{"formula": "pristine AlN (10-10) facet", "case": "surface N atom (bonded to 3 Al, and to Al of the adsorbate; level with the adsorbate-free surface's top heavy atom) beside intact adsorbed AlMe2Cl, coverage 1.08 per nm²", "xc": "r2SCAN on r2SCAN+rVV10 geometries", "remark": "at best metastable, as a reacted form is lower", "Bader atomic charge q(N) in the electronic ground state [e]": -2.41, "q_Bader(N) with the core hole (hole charge included) [e]": -1.78}
{"formula": "baddeleyite-type HfO2", "case": "missing O atom neighboring La at the Hf position, charge +2, spin 1/2, on the O site with 3 Hf at a mean 2.08 Å, about C1 symmetry, nucleus: O with 3 Hf at 2.13 to 2.59 Å and 1 O at 2.39 Å, with the most spin", "xc": "HSE06", "¹⁷O Fermi contact term [MHz]": -50.2, "¹⁷O dipolar hyperfine coupling T (A∥ = a_iso + 2T) [MHz]": -110, "¹⁷O quadrupole coupling constant [MHz]": -11.3, "η_Q": 0.12, "integrated spin magnetization in the atom's Voronoi volume [electrons]": 0.717, "site-projected net spin of s character (PAW sphere) [electrons]": 0.011}
{"formula": "Ga–Lu pair (neutral atoms, isolated)", "case": "lowest electronic state found, relative to the separate atoms", "xc": "scalar-relativistic ωB97M-V", "remark": "not checked against measurements", "E_int at R = 2.4 Å [eV]": -0.956}
{"formula": "surface reaction MoO2F2(ads) + Al(ads) → MoO2F(ads) + AlF(ads) on Mo(110)", "xc": "harmonic transition-state theory on optB88-vdW//rev-vdW-DF2", "remark": "the same calculation in rev-vdW-DF2 missed its lab check on barriers", "log10 k_fwd (s⁻¹ per site, unit coverages) at 200 °C": 11.2, "log10 k_fwd (s⁻¹ per site, unit coverages) at 300 °C": 11.4, "log10 k_fwd (s⁻¹ per site, unit coverages) at 400 °C": 11.6, "log10 of the reverse rate constant in s⁻¹ at 300 °C, per site at unit coverages": 1.9}